Computed values

Compound & Space group & Case & Theory & Remark & Surface energy [J/m²] \\
\hline
ilmenite CdSnO3 & - & (0001) surface plane, 10.0 Å thick & PBE+D3 & doubtful: it includes the strain energy of another functional's geometry & 0.9 \\
Si3As3N & #176 & (0001) surface plane, 9.6 Å thick & r2SCAN & - & 0.1 \\